formula; space group; method; G-modulus [GPa]; Young's modulus E [GPa]
ScIr2In; Fm-3m; r²SCAN; 91; 236
Sr4SiBi4; P-43n; r2SCAN+rVV10; 20; 51
La₃Ru₂P₂O₄; I4/mmm; r²SCAN; 41; 104
VBO₄; I4̄; r²SCAN; 25; 52
SiBC2; F-43m; r²SCAN; 45; 121
HfTiMoC₃; P3̄m1; r²SCAN; 206; 500
NiRu(BO3)2; R-3; r2SCAN+U; 88; 228
CsInSb₂As₂; C222₁; r2SCAN+rVV10; 13; 32
LaAcO₂Te; Pmmn; r2SCAN+rVV10; 37; 94
ScGa2RhO6; P-3m1; r²SCAN; 98; 256
wurtzite-stannite Cu₂MgSiSe₄; -; r²SCAN; 26; 68
CdIn2SiAs4; I-42m; r2SCAN+rVV10; 31; 80
YSc(BO3)2; R-3; r²SCAN; 70; 184
OsBeSi; Fdd2; r²SCAN; 169; 416
Ta₇Re₄B₄; Immm; r²SCAN; 192; 475
B4 MgS; -; r²SCAN; 21; 56
Y8AuP3S4; R-3m; r²SCAN; 52; 129
AgScGeSe₃; R3m; r²SCAN; 20; 54
MoRe₄N₃; P6̄m2; r²SCAN; 185; 482
Pb₂BiSn₂PTe₄; Cm; r²SCAN; 17; 43
Re₃Ru₂OsB₉; P3m1; r²SCAN; 245; 594
Pd5Cu2In2; Cmcm; r²SCAN; 51.5; 139
V₅Se₂S₆; C2/m; r²SCAN; 48; 118
FrH; Pm3̄m; r²SCAN; 9; 22